{"compound": "orthorhombic Zr2ZnAl", "space_group": "No. 38", "method": "DFT-r2SCAN", "computed band gap [eV]": 0.00}